r²SCAN ΔSCF predicts that the N–In complex (N_Si–In_Si) in silicon (Si) (charge 0, atom: In with 1 N at 2.51 Å and 3 Si at 2.55 Å, part of the defect) (remark: such values missed their lab check, which had only other elements; one k-point can split like atoms by about 0.3 eV) has an In 3d core-level shift with respect to In_Si in the -1 charge state of 1.11 eV, an initial-state component of the In 3d XPS chemical shift, referenced to indium substituting for silicon in the -1 charge state of 0.91 eV and a final-state contribution to the In 3d core-level shift relative to In on the Si site in charge state -1 of 0.20 eV.
DD-PBE0 on HSE06 geometries gives interstitial Cu (Cu_i) in zinc-blende GeSi (F-43m) (an ordered alloy, charge 0, spin 1/2, about Td symmetry, nucleus: Ge with 4 Si at 2.40 to 2.43 Å and 1 Cu at 2.80 Å, 2.8 Å from the atom with the most spin, mean of 6 alike) (remark: probably depends on the cell's size; the isotropic part lacks core polarization) an isotropic ⁷³Ge hyperfine constant of -12.2 MHz and an anisotropic ⁷³Ge hyperfine coupling constant b (A∥ = a + 2b) of -0.04 MHz.
r²SCAN with spin–orbit coupling gives Ge2Lu (Cmcm) (remark: not checked against measurements) a Sharvin conductance per unit area through the (001) plane of 0.713 ×10¹⁵ S/m², a Sharvin conductance per unit area through the (100) plane of 0.607 ×10¹⁵ S/m², a Sharvin conductance per unit area through the (010) plane of 0.385 ×10¹⁵ S/m², a Sharvin conductance per unit area through the (110) plane of 0.600 ×10¹⁵ S/m², a Sharvin conductance per unit area through the (101) plane of 0.637 ×10¹⁵ S/m² and a Sharvin conductance per unit area through the (011) plane of 0.702 ×10¹⁵ S/m².
r²SCAN+rVV10 predicts that one V atom on free-standing monolayer 1H-MoS2 with one Mo vacancy (where it lands) has a Bader charge on the V atom of 1.35 e, a Hirshfeld moment on V of 2.14 μB, a total magnetisation of 1 μB and a nearest-neighbor V–S distance of 2.20 Å.
HISS predicts that interstitial H near the interface of amorphous Al2O3 on amorphous In3GaZn2O8 (2.1 Å into the amorphous In3GaZn2O8 from interface 1, bonded to 1 O at charge +1, bonded to 1 In + 1 Zn at charge -1) (remark: one site in one model; one charge is only metastable; the glass itself may hold the carrier; includes a wider rearrangement of the stack; the same calculation in HSE06 missed its lab check) has an E(+1/-1) − E_V, with E_V of amorphous In3GaZn2O8 of 3.91 eV.
r²SCAN-D4/SMD//B3LYP-D4 gives Si nitride Si-N bond cleavage by NH2O⁻ (Si(NHSiH3)2(OH)-NHSiH3 cluster, aqueous phase) (3 extra explicit H2O, [etchant] = 1 M, associative pathway) (remark: this method missed its lab check; ωB97M-V's Si-N barriers are far below those from measured etch rates) a ΔG‡(25 °C, largest rise from reactants or any earlier minimum) of 47.7 kJ/mol and a lg(k/s⁻¹) per bond from Eyring theory at 25 °C and c(etchant) = 1 mol/L of 4.4.
r²SCAN+rVV10 gives the reaction B-O + HCl → B-Cl + H-O of one molecule with one B-O bond in BPSG (Si28B6P4O75 model, Si:B:P = 14:3:2) (attack on the B of one BO3 unit, at a 1.35 Å bond selected for a low-lying product, leaving O shared by 1 B and 1 Si at an angle of 134°) (remark: the glass is a bond-switching model; the attacked bond doesn't fully break) a zero-point energy correction to the transition-state energy relative to the free gas and the empty glass of 0.08 eV and a ZPVE contribution to the reaction energy ΔE_r (w.r.t. the gas-phase reactant and guest-free glass) of 0.09 eV.
HSE predicts that B2Rh5Sc3 (P4/mbm) (DFT-r2SCAN optimised crystal structure) has an average carrier speed at the Fermi level of 5.41 ×10⁵ m/s.
r²SCAN + T-matrix and Boltzmann transport predicts that Hf incorporated on the Sn sublattice (Hf_Sn) in rutile tin dioxide (P4_2/mnm) (defect charge q = 0, n_def = 1 × 10^20 cm^-3, orientation-averaged) (remark: this method missed its lab check) has a 300 K lattice thermal conductivity with phonon MFPs boundary-limited to 20 nm of 11.0 W m⁻¹ K⁻¹, a 300 K lattice thermal conductivity with phonon MFPs boundary-limited to 100 nm of 19.9 W m⁻¹ K⁻¹ and a 300 K lattice thermal conductivity with phonon MFPs boundary-limited to 1000 nm of 30.3 W m⁻¹ K⁻¹.
r²SCAN+rVV10 predicts that La-substituted Pbca Hf0.5Zr0.5O2 (antipolar orthorhombic), La/(all cations) = 6.25%, compensating O vacancy site fraction = 1.56% (film constrained in plane to the (111) net of the polar phase, biaxially strained by -2%, own lowest-energy orientation, alloy modeled by one Hf15Zr15La2O63 SQS) has an average Bader charge of La of 2.12 e, an average Bader charge of Hf of 2.72 e, an average Bader charge of Zr of 2.68 e and an average Bader charge of O of -1.35 e.
LAK gives iridium (Ir) (DFT-r2SCAN optimised crystal structure) an average carrier speed at the Fermi level of 8.95 ×10⁵ m/s.
LDA on r²SCAN+rVV10 geometries predicts that lanthanum substituting for gallium at the 180-degree domain wall on (21-30) in wurtzite GaN (IDB* wall with one kink per 2.5 unit cells, moving by kink propagation, q = 0, wall area per defect 87 Å²) (remark: not checked against measurements) has a defect-to-DW binding energy (positive means attraction) of 0.205 eV and an absolute value of the defect energy difference between the two domains of 0.000 eV.
GGA-PBEsol gives wurtzite AlN with Ca on 8.33% of the cation sites and Hf on 8.33% of the cation sites ((0001) film at -2% biaxial strain, one quasi-random Al40Ca4Hf4N48 cell) (remark: not checked against measurements) a static relative permittivity ε_r normal to c at constant strain of 9.06 and an ε_∥(0) for E ∥ c at fixed strain of 11.17.
HSE gives the F–F complex (F_N–F_N) in gallium nitride (GaN) (energetically preferred configuration in each charge state) (remark: not checked against measurements) a formation energy relative to the unstrained crystal at -1.5% hydrostatic volume strain, defect charge 0 of 172 meV, a formation energy relative to the unstrained crystal at +1.5% hydrostatic volume strain, defect charge 0 of -181 meV, a change in defect formation energy at -2% biaxial strain in the (001) plane for charge state 0 of 384 meV, a change in defect formation energy at +2% biaxial strain in the (001) plane for charge state 0 of -477 meV, a formation enthalpy change of the defect in charge state 0 with uniaxial loading along [100] to -1% strain, preferred orientation of 8 meV and a formation enthalpy change of the defect in charge state 0 with uniaxial loading along [100] to +1% strain, preferred orientation of -136 meV.
rev-vdW-DF2 predicts that the reaction Ru(CO)4* → Ru(CO)3* + CO* on Ru(0001) precovered with 3.9 H per nm² (1.02 nm² cell) (remark: this method missed its lab check on clean surfaces' barriers; a ligand is bound by another atom than usual; an adsorbed state may be short-lived; the search may have missed a lower arrangement of the layer; an earlier saddle may be higher) has an intrinsic activation energy of the surface step, from the adsorbed reactant of 0.31 eV.
r²SCAN-D4/SMD//B3LYP-D4 predicts that the aqueous cleavage of the Si-O bond of Si(OSi(OH)3)F2-OSi(OH)3 (a cluster model of SiO2) by HF with H3O⁺ (associative mechanism, 3 additional explicit waters, preformed etchant complex at 1 mol/L) (remark: this method missed its lab check) has a ΔG‡(25 °C, largest rise from reactants or any earlier minimum) of 42.8 kJ/mol and a log10 of the Eyring rate constant per bond (s⁻¹) at 25 °C and 1 M preassociated etchant of 5.3.